DFT results

formula; space group; method; mean Bader basin volume (Ag) [Å³]; mean Bader basin volume (C) [Å³]; mean Bader basin volume (O) [Å³]; mean Bader basin volume (N) [Å³]; mean Bader basin volume (H) [Å³]
C₁₆H₃₆Ag₂N₈O₈; P1̄; r2SCAN+rVV10; 19.9; 6.7; 17.6; 10.2; 5.2